BaV3NS4 [C2/m]
functional: r2SCAN
density: 4.20 g/cm³
energy above competing phases: 73 meV/atom
cohesive energy: 5.11 eV/atom
states at Fermi level: 0.10 per eV per atom

InOsO4 [P2_1/c]
functional: r2SCAN
remark: not an altermagnet
spin polarisation of a current along its best direction: 0.00 %
largest altermagnetic splitting: 0.00 eV
mean altermagnetic splitting: 0.000 eV

CoFe2In3AlO10 [P2/m]
functional: r2SCAN+U
shear modulus: 73 GPa
Young's modulus: 194 GPa

SrCuSb2O5 [R-3]
functional: r2SCAN
density: 5.64 g/cm³
energy above competing phases: 76 meV/atom
cohesive energy: 4.52 eV/atom
states at Fermi level: 0.03 per eV per atom

TiTeF8 [Pca2_1]
functional: r2SCAN+rVV10
theoretical band gap: 4.1 eV

CuCl2 [I41/a]
functional: r2SCAN
density: 3.38 g/cm³
energy above competing phases: 29 meV/atom
cohesive energy: 2.89 eV/atom
experimental value: CuCl2 (C2/m): cohesive energy 2.85 eV per atom (heats of formation); CuCl2 (phase not stated): density 3.4 g/cm³ (monoclinic)

Ti2Se5 [R-3m]
functional: r2SCAN+rVV10
remark: the magnetic order is undecided
net moment: 0.0 μB/atom

LaMnNi2 [P63/mmc]
functional: r2SCAN
largest atomic moment: 3.63 μB
magnetisation: 0.00 T
size of the spin polarisation at Fermi level: 0.00 %
lead of parallel spins over the best other order: -104 meV per magnetic atom

LiMnSb [P4/nmm]
functional: r2SCANh
volume: 22 Å³/atom

AgSbO3 [C2/m]
functional: HSE06
theoretical band gap: 1.7 eV
experimental value: AgSbO3 (phase not stated): band gap 2.58 eV

YCoMnF7 [Imma]
functional: r2SCAN+U
remark: the magnetic order is undecided
net moment: 0.0 μB/atom

AlTi2N3 [Immm]
functional: r2SCAN
energy of formation: -1.7 eV/atom

Bi4O2(SO4)S3 [C2]
functional: r2SCAN+rVV10
density: 7.30 g/cm³
energy above competing phases: 35 meV/atom
cohesive energy: 3.95 eV/atom

Pt3Ga2As [Pnma]
functional: r2SCAN
volume: 16 Å³/atom

InSb [R-3m]
functional: r2SCAN+rVV10
theoretical band gap: 0.0 eV
experimental value: InSb (zincblende, F-43m): band gap 0.18 eV (298 K)

CuAuTa2Se5 [P3m1]
functional: r2SCAN+rVV10
net moment: 0.0 μB/atom

LiCuMn3Se4 [P-43m]
functional: r2SCAN
energy of formation: -0.9 eV/atom

thiospinel MnSc2S4
functional: r2SCAN
theoretical band gap: 1.6 eV

KSr2Ti2OsO9 [P2_1/m]
functional: r2SCAN+U
density: 5.96 g/cm³
energy above competing phases: 0 meV/atom

LaY2GaO6 [P1]
functional: r2SCAN
volume: 14 Å³/atom

ThMg2CrC2N2 [P6_3/mmc]
functional: PBEsol
largest atomic moment: 1.15 μB
magnetisation: 0.00 T
size of the spin polarisation at Fermi level: 0.00 %
lead of parallel spins over the best other order: -91 meV per magnetic atom

GdIn3O6 [P2_1/c]
functional: r2SCAN
remark: the magnetic order is undecided
largest atomic moment: 6.87 μB
magnetisation: 0.00 T
lead of parallel spins over the best other order: 0.0 meV per magnetic atom

CaLa2Fe3Ru3Si6 [I-4m2], (001) surface
functional: r2SCAN
work function: 2.0 eV

TiMn2GeC [Cmcm]
functional: r2SCAN
shear modulus: 74 GPa
Young's modulus: 187 GPa